Calculated properties

gaseous V(vinyl)4, name: tetravinylvanadium by ωB97M-V//ωB97X-D3(BJ) => V 3d share of the extra electron's orbital in the relaxed anion 87 %, C 2p share of the extra electron's orbital in the relaxed anion 12 %, root-mean-square radius of the extra electron's orbital in the relaxed anion 1.4 Å